Simulation summary

1. KPt2Si2 (space group I4/mmm): r²SCAN formation energy -0.5 eV atom⁻¹
2. SrAs2O6 (space group P-31m): G0W0 with the Bethe-Salpeter equation (from r²SCAN) (remark: estimated for the indirect exciton, with the direct one at 6.01 eV) calculated optical band gap (G0W0-BSE) 5.70 eV
3. CsSrLuCl6 (space group R3): PBE mass per unit volume 3.09 g/cc, formation energy with respect to competing phases 34 meV/atom, cohesion energy 3.99 eV atom⁻¹
4. Li4ScSbO6 (space group C2): DD-r²SCANH with spin-orbit coupling calculated band gap 7.1 eV